GdBiSO2 (space group Cm, No. 8) by rMS-RPBEl → highest spin magnetic moment among all atomic sites 6.807 μB
M-type LuTaO4 (space group C2/c, No. 15), rhenium at the lutetium position, 25% Re doping by HSE06 (remark: doubtful: the result may have an error that comes from the set-up or the analysis) → highest spin magnetic moment among all atomic sites 1.222 μB
InMnF3 (space group Ama2, No. 40), (100) surface, 6.1 Å thick by r2SCAN (remark: not the ground state) → highest spin magnetic moment among all atomic sites 4.305 μB
NiPtO3 (space group R-3), (11-20) surface, 7.7 Å film by HISS (remark: not the ground state) → highest spin magnetic moment among all atomic sites 1.707 μB